Calculated properties

Compound	Symmetry	Theory	Mean energy of a set of vacancies [eV]
Zr₂Cu₂Ga₃	Cmcm, #63	r2SCAN	2.01